Formula & System & Method & Remark & Result \\
\hline
a-SiO$_2$ (4.1 OH/nm²) & reaction O-H* + Ru(tmm)(CO)3 → O-Ru(CO)3(tmm·H)* (Ru(tmm)(CO)3 = tricarbonyl(trimethylenemethane)ruthenium) at a full inhibitor layer of 1,2,4-triazole (bound by triazole + OH* → C2H2N3* + H2O; 3.4 per nm²), less one molecule per cell,, A = 1.45 nm² per cell & rev-vdW-DF2//r2SCAN+rVV10 & not checked against measurements; one patch of a glass that a learned potential made; the slab has a lower form & transition-state energy (relative to the separated reactants) 0.95 eV; activation barrier (from the adsorbed state) 1.56 eV; shift of the transition-state energy by the inhibitor (inhibited less uninhibited surface, each at its best site) 0.72 eV; reaction energy (from the separated reactants to the adsorbed products) -0.19 eV \\
a-HfO$_2$ (6.7 OH/nm²) & reaction [C2H5O]* + HfI4 → I* + [C2H5O]HfI3 at a full inhibitor layer of ethanol (bound by EtOH + OH* → C2H5O* + H2O; 5.9 per nm²), A = 1.19 nm² per cell & rev-vdW-DF2//r2SCAN+rVV10 & not checked against measurements; from a constrained structure, not a true saddle; one patch of a glass that a learned potential made; the products lie above the transition state & transition-state energy (relative to the separated reactants) 0.09 eV \\